Simulation summary

NbV7W6 [Pm] | PET-MAD-S 1.6 (machine-learned potential) | transverse speed of sound in a polycrystal: 2.259 km/s | elastic Debye temperature: 307.6 K
Zr3Nb2MoN6 [P-6m2], O substituting for N (site 2 of 3), 4.17% O | SOGGA | density of states within about 0.4 eV of the Fermi level: 0.430 states/eV per atom
BaPdZn2 [R3m] | HSE12s | density of states within about 0.2 eV of the Fermi level: 0.520 states/eV per atom | mean Fermi velocity: 6.022 10⁵ m/s
CuScSe4Zr [Imma], Y-for-Sc substitution (Y_{Sc}), substituted fraction x = 1/4 | r2SCAN+D3(BJ)-ATM | substitution energy: -0.31 eV